{"compound": "amorphous InGaZnO4 of low density (4.75 g/cm³)", "system": "O atom (bonded to 2 In and 1 Zn at 1.89 to 2.10 Å), defect-free, quenched sample 5", "method": "r²SCAN with semicore states", "remark": "such values missed their lab check; a learned potential made the glass", "oxygen-17 quadrupolar coupling C_Q [MHz]": 5.10}
{"compound": "one added water molecule (whole or as two hydroxyls) in amorphous In-Ga oxide (In:Ga = 2:1)", "system": "at a site beside a void where it rests at charge 0 as two hydroxyls, with O bonded to Ga at 1.86 Å, In at 2.16 Å, and O bonded to Ga at 1.87 Å, In at 2.17 Å", "method": "HSE06 (relaxed in HSE06)", "remark": "a learned potential made the glass; not checked against measurements, and a related check on crystals missed; one site in one model", "reaction energy for dissociation of the molecule into two hydroxyls [eV]": -0.73}
{"compound": "m-zirconia", "system": "W at an interstitial site (W_i)", "method": "r²SCAN with HSE06 band edges", "remark": "a lower state may be missing; spin-orbit coupling matters here, and is left out; less sure for a partly filled d or f shell; an unsure finite-size correction; the host's gap may be too narrow", "ε(6+/5+) − Ev [eV]": 1.17, "Ec − ε(6+/5+) [eV]": 4.04, "ε(5+/4+) − Ev [eV]": 1.94, "Ec − ε(5+/4+) [eV]": 3.26, "ε(4+/3+) − Ev [eV]": 2.38, "Ec − ε(4+/3+) [eV]": 2.83}
{"compound": "reaction Ru(cymene)(chd)(g) + 7 HCOOH(g) → Ru(s) + 14 CO(g) + 9 CH4(g)", "system": "chd: 1,3-cyclohexadiene, cymene: p-cymene", "method": "optB88-vdW//rev-vdW-DF2", "remark": "this method missed its lab check, putting depositions too far uphill", "ZPE-uncorrected reaction energy (electronic energies only) [eV]": 7.67, "reaction free energy at 200 °C with each gas at 1 bar [eV]": -4.66, "reaction free energy at 300 °C with each gas at 1 bar [eV]": -6.94, "reaction free energy at 400 °C with each gas at 1 bar [eV]": -9.19}
{"compound": "non-crystalline In–Ga–Zn oxide with [In]:[Ga]:[Zn] = 4:1:1", "system": "O atom (bonded to 4 In; 3.33 Å from the defect) at an O vacancy (charge +2; the missing O was bonded to 4 In; nearest metals In at 2.2 Å, In at 2.2 Å, In at 2.7 Å, In at 3.4 Å and In at 3.7 Å)", "method": "r2SCAN meta-GGA", "remark": "not checked against measurements; a learned potential made the glass; includes a lasting rearrangement of the glass; without the cell's charged background, about 0.2 eV higher per unit of positive charge; with the core hole its sign may differ", "ΔEB(O 1s, initial state) with respect to the pristine-film O average [eV]": -0.49, "initial-state ΔBE(O 1s) vs. the same atom without the defect [eV]": -0.28}
{"compound": "AlN", "space_group": "P63mc", "system": "recoiling N atom, wurtzite structure, bonded to 4 Al, 192-atom cell at 0 K, kicked along [-1 0.57 0.43 0.55], 33° from pointing at a bonded neighbour, on a line that passes 1.0 Å from the Al atom 1.6 Å ahead, one trajectory after a recoil of 20.6 eV", "method": "r²SCAN molecular dynamics", "distance between the recoiling atom and its original site 26.38 fs into the recoil [Å]": 2.25, "distance between the recoiling atom and its original site 39.42 fs into the recoil [Å]": 2.53, "distance between the recoiling atom and its original site 60.47 fs into the recoil [Å]": 2.90, "distance between the recoiling atom and its original site 88.54 fs into the recoil [Å]": 3.31, "distance between the recoiling atom and its original site 130.65 fs into the recoil [Å]": 4.12, "distance between the recoiling atom and its original site 197.31 fs into the recoil [Å]": 4.51}
{"compound": "hydroxylated monoclinic HfO2(-111) slab carrying 2.3 bridging and 2.3 terminal OH groups per square nanometer", "system": "band of the O-H stretch of OH bonded to two Hf (the higher in wavenumber of 2 such; one mode per cell) at the reacting site after the step O-HfCl3* + H2O → O-HfCl2(OH)* + HCl (earlier: HfCl4 binds at O-H and loses Cl as HCl), in-plane cell area of 1.3 nm²", "method": "rev-vdW-DF2", "remark": "such values missed their lab check in r2SCAN+rVV10; the product may have lower forms", "harmonic frequency [cm^-1]": 3647}
{"compound": "a-In-Ga-O (In:Ga = 3:1) containing an H_i defect", "system": "site mean", "method": "HSE06 hybrid DFT", "remark": "a learned potential made the glass; probably too shallow; leaves out levels buried in the valence band, so may be too shallow; some of its traps are shallow in r2SCAN, and may ionise in a larger cell", "occupied Kohn-Sham level of H relative to the CBM, charge state -1 [eV]": -1.68}
{"compound": "F⁻ formation from gaseous RuF5 by electron-induced ion-pair dissociation, leaving RuF4⁺", "method": "CCSD(T)//ωB97X-D3(BJ)", "remark": "not checked against measurements; some of this molecule's thresholds have a large triples correction; a ground state's spin is unsure", "0 K thermochemical threshold energy [eV]": 10.89}
{"compound": "reaction SiO* → O* + Si* on Si-terminated TaSi2(10-12)", "method": "harmonic transition-state theory on r²SCAN+rVV10//rev-vdW-DF2", "remark": "the same calculation in rev-vdW-DF2 missed its lab check on barriers; the surface itself rearranges", "log10 of the site-normalized backward rate constant in s⁻¹ at unit coverages, 300 °C": 4.2}
{"compound": "Si–H bond-breaking reaction of SiGe with HF in aqueous media (cluster model: Si(GeH3)(OH)2–H)", "system": "3 added explicit waters, c(etchant) = 1 mol/L, along the associative path", "method": "LC-ωPBE-D3(BJ)/SMD//B3LYP-D4", "remark": "this method missed its lab check; the change with temperature is unreliable", "log10 of the per-bond transition state theory rate in s⁻¹ at 80 °C in 1 M etchant": 0.6}
{"compound": "non-crystalline In–Ga–Zn oxide with [In]:[Ga]:[Zn] = 1:3:6", "system": "O atom (bonded to 1 In, 1 Ga and 1 Zn; 3.49 Å from the defect) at an O vacancy (charge 0; the missing O was bonded to 1 In, 1 Ga and 1 Zn; nearest metals Ga at 1.7 Å, In at 1.8 Å, Zn at 2.5 Å, Zn at 3.3 Å and Zn at 3.5 Å)", "method": "HSE06 on r²SCAN geometries", "remark": "such values missed their lab check; a learned potential made the glass", "oxygen-17 quadrupolar coupling C_Q [MHz]": 5.06}
{"compound": "half-Heusler MgPtSb", "space_group": "F-43m", "method": "r²SCAN with spin–orbit coupling", "remark": "not checked against measurements", "squared free-carrier (Drude) plasma energy [eV²]": 34.5}
{"compound": "a-In-Ga-O (cation ratio In:Ga = 1:1)", "system": "O atom (of those within 4 Å) whose 1s level changes most at an O vacancy (charge +2)", "method": "HSE06 on r²SCAN geometries", "remark": "such values missed their lab check; a learned potential made the glass; some sites include a lasting rearrangement of the glass", "mean abs(C_Q) of ¹⁷O over 16 sites [MHz]": 4.32, "minimum absolute nuclear quadrupole coupling constant C_Q of oxygen-17 among 16 sites [MHz]": 1.88, "largest absolute ¹⁷O quadrupole coupling constant C_Q among 16 sites [MHz]": 6.56, "variability (1 SD) in the magnitude of the ¹⁷O QCC (C_Q) across 16 sites [MHz]": 1.45, "mean absolute nuclear quadrupole coupling constant C_Q of oxygen-17 across the 4 sites bonded to 2 indium and 1 gallium neighbours [MHz]": 5.04, "mean absolute nuclear quadrupole coupling constant C_Q of oxygen-17 across the 6 sites bonded to 1 indium and 2 gallium neighbours [MHz]": 4.71}
{"compound": "second transition state in the aqueous cleavage of the Al-O bond of Al(OH)2(H2O)-OSi(OH)3 (a cluster model of a silicate of Al) by two HF", "system": "3 further explicit waters, etchant at 1 mol/L, its parts already together, a path on which the metal first binds the new group; at this point: Al-F forms", "method": "ωB97M-V/SMD//B3LYP-D4", "Al(central)–O(leaving) Wiberg index": 0.55, "q_IAO(central Al) [e]": 1.53, "partial charge on the leaving oxygen from intrinsic atomic orbital analysis [e]": -1.08, "Wiberg bond index of the forming Al–F bond": 0.13}
{"compound": "O vacancy near the amorphous Al2O3/amorphous InGaZn4O7 interface", "system": "1.0 Å into the a-InGaZn4O7 from interface 1", "method": "HSE06 hybrid DFT", "remark": "one site in one model; shallow levels aren't counted; a lower structure may be missing", "Fermi-level-independent charge state in the band gap of amorphous InGaZn4O7 [e]": 2}
{"compound": "wurtzite zinc oxide", "space_group": "P63mc", "system": "H-Mg pair (H_i–Mg_Zn), charge +1, Cs symmetry, local vibrational mode: the 6th highest of 7 found about its light atoms, in a phonon gap", "method": "r2SCAN meta-GGA", "remark": "its lab check passed, but had no case like this", "harmonic vibrational frequency [cm^-1]": 313, "harmonic frequency with ²⁶Mg replacing ²⁴Mg at the defect's Mg site [cm^-1]": 309}
{"compound": "beta-gallium oxide", "space_group": "C2/m", "system": "Cu at an interstitial site (Cu_i)", "method": "DD-RSH-CAM", "remark": "a lower state may be missing; less sure for a partly filled d or f shell; the carriers may be the host's own; a charge may not be stable; the host's gap may be too wide; this method missed its lab check", "ε(3+/2+) − Ev [eV]": 1.00, "Ec − ε(3+/2+) [eV]": 4.75}
{"compound": "Cl-terminated Si(111) (one Cl per top Si atom) with 5.2 Cl per nm² additionally adsorbed", "system": "surface area of 1.15 nm² per cell", "method": "r²SCAN+rVV10", "remark": "a rebuilt layer, which a real surface needn't reach", "⟨q_Bader⟩ before modification, surface Si sites taking up 1 added Cl [e]": 0.06, "post-modification mean Bader charge of surface Si bound to 1 added Cl [e]": 0.51, "initial mean bond distance to back-bonded Si neighbors, intact bonds, for surface Si that takes up 1 added Cl [Å]": 2.351, "final mean length of surviving Si–Si back bonds at surface Si coordinated by 1 added Cl [Å]": 2.354}
{"compound": "gas-phase dissociation WOCl4(NHMe2)⁺ (in loosely held pieces) → WOCl3(NHMe2)⁺ + Cl", "method": "ωB97M-V//ωB97X-D3(BJ)", "remark": "not checked against measurements", "E_diss at 0 K [eV]": 1.17}
{"compound": "an O vacancy with added NH near the interface of amorphous Al2O3 on amorphous InGaZnO4", "system": "2.4 Å into the amorphous InGaZnO4 from interface 1", "method": "HISS", "remark": "one site in one model; a nearby site is lower; a lower state of another sort isn't counted; a lower structure may be missing; not checked against measurements", "reaction energy for passivation with N2 and H2 molecules as sources and sinks of atoms (negative if exothermic), EF at mid-gap of amorphous InGaZnO4 [eV]": 1.09, "ΔE for passivation by NH3 with H2 released, negative if exothermic, EF at mid-gap of a-InGaZnO4 [eV]": 2.32}
{"compound": "InGaZnO4 (R3m) with [Nb_Zn] = 7.7×10²⁰ cm⁻³ (6.25% of all Zn sites)", "system": "non-SOC calculation, crystal with distinct Ga and Zn layers, ordered array of charge-neutral dopants, undoped lattice constants from r2SCAN", "method": "LAK on r²SCAN geometries", "remark": "not checked against measurements; dopant states pin the Fermi level, so the carrier count is an estimate", "mean energy of the minority-spin Nb d level in the conduction band (above the valence band edge) [eV]": 5.55, "bottom of the minority-spin Nb d level in the conduction band (above the valence band edge) [eV]": 5.29, "top of the minority-spin Nb d level in the conduction band (above the valence band edge) [eV]": 5.91, "occupancy f of the Nb-d level in the CB (minority spin) [%]": 0.0, "share on Nb of the minority-spin Nb d level in the conduction band [%]": 49}
{"compound": "an α-In2Se3-type monolayer of Ga2S3", "system": "at +1% biaxial strain, uniform polarization reversal at fixed lattice, starting with the fourfold metal below and sixfold above, s is the path length over all atoms", "method": "r²SCAN+rVV10", "remark": "not checked against measurements", "energy relative to the start at s = 0.31 Å [meV per 5-atom cell]": 6.8, "energy relative to the start at s = 0.6 Å [meV per 5-atom cell]": 22.8, "energy relative to the start at s = 0.91 Å [meV per 5-atom cell]": 42.9, "energy relative to the start at s = 1.2 Å [meV per 5-atom cell]": 58.3, "energy relative to the start at s = 1.52 Å [meV per 5-atom cell]": 68.6, "energy relative to the start at s = 1.81 Å [meV per 5-atom cell]": 73.0}
{"compound": "N2O(ads) → N2(ads) + O(ads) on the Ir(111) surface", "method": "harmonic transition-state theory on RPBE//rev-vdW-DF2", "log10 of the site-normalized backward rate constant in s⁻¹ at unit coverages, 300 °C": -7.9, "log10 of the reaction probability per incident gas molecule at 300 °C": -5.7}